Calculated properties

When a neutral Ca antisite on the Sr site (CaSr) (site 2 of 2) in Sr3Ca4Zn [P4/mmm, #123] (periodic cell with 32 atoms) is calculated with LDA, the density of electronic states g(E) within roughly 0.4 eV on either side of the Fermi level is 1.143 states/eV per atom. When Re3P4 [P-1, #2] is calculated with r²SCAN+SOC, the density of electronic states g(E) within roughly 0.4 eV on either side of the Fermi level is 0.384 states/eV per atom. We ran PBEsol on Hf2Mo3Ge4 [P21/c, #14] and found that its density of electronic states g(E) within roughly 0.4 eV on either side of the Fermi level is 0.622 states/eV per atom, its Hill shear modulus is 82.22 GPa, its Young's modulus (Voigt–Reuss–Hill average) is 215.2 GPa, its Poisson's ratio from the Hill-averaged bulk and shear moduli is 0.309, its aggregate compressional wave velocity VP is 5.268 km/s and its aggregate shear-wave velocity VS is 2.772 km/s. When BaZnIn [C2/m, #12] is calculated with SG4, the density of electronic states g(E) within roughly 0.4 eV on either side of the Fermi level is 0.692 states/eV per atom. When LaTiPO [P4/nmm] is calculated with LDA, the density of electronic states g(E) within roughly 0.4 eV on either side of the Fermi level is 0.496 states/eV per atom. When Ba6Ga2O [P21/c, #14] is calculated with PBEsol, the density of electronic states g(E) within roughly 0.4 eV on either side of the Fermi level is 0.911 states/eV per atom. We ran HSE06 on an Au-for-Pt substitution (AuPt) in C15 YbPt2 (1 of 16 replaced) (remark: doubtful) and found that its density of electronic states g(E) within roughly 0.4 eV on either side of the Fermi level is 0.542 states/eV per atom. When a Zr-for-Ti substitution (ZrTi) in TiAuAl2 [P4/mmm, #123] (with 12.5% zirconium) is calculated with rev-vdW-DF2, the density of electronic states g(E) within roughly 0.4 eV on either side of the Fermi level is 0.470 states/eV per atom. We ran PBEsol on an Au-for-Pd substitution (AuPd) in PdCu4 [C2/m, #12] (1 of 6 replaced) and found that its density of electronic states g(E) within roughly 0.4 eV on either side of the Fermi level is 0.321 states/eV per atom. When the neutral Te vacancy (VTe) (site 2 of 4) in TiMo3Te8 [Cm, #8] (periodic cell with 24 atoms) is calculated with r2SCAN, the density of electronic states g(E) within roughly 0.4 eV on either side of the Fermi level is 0.512 states/eV per atom. We ran BEEF-vdW on a Hf-for-Nb substitution (HfNb) (site 3 of 3) in 4H-niobium diselenide [P-6m2, #187] (1 of 12 replaced) and found that its density of electronic states g(E) within roughly 0.4 eV on either side of the Fermi level is 0.729 states/eV per atom. When a neutral As antisite on the Ni site (AsNi) in NiZnAs [F-43m, #216] (periodic cell with 24 atoms) is calculated with r2SCAN, the density of electronic states g(E) within roughly 0.4 eV on either side of the Fermi level is 0.330 states/eV per atom.